First-principles data

Formula  Space group  Theory  Remark  Theoretical excess of the least direct gap over the band gap by G0W0, before the exciton [eV]
Sr3Al2O6  I4/mmm  G0W0@r2SCAN  -  0.20
K$_2$HfF$_6$ (potassium hafnium fluoride)  C2/c, monoclinic  G0W0@r2SCAN  -  0.13
CdCN2  R-3m  G0W0@r2SCAN  -  0.02
Y$_3$AlSe$_6$ (yttrium aluminum selenide)  Cmc2$_1$, orthorhombic  G0W0@r2SCAN  -  0.00
Na$_2$MoO$_4$ (disodium molybdate)  Fd$\bar{3}$m, cubic  G0W0@r2SCAN  -  0.04
Mg$_2$Ge$_3$O$_8$  C2/m, monoclinic  G0W0@r2SCAN  -  0.29
NaNd(CO$_3$)$_2$  Pmc2$_1$, orthorhombic  G0W0@r2SCAN  4f levels left out  0.15
Ba2Sc2O5  Ima2  G0W0@r2SCAN  -  0.00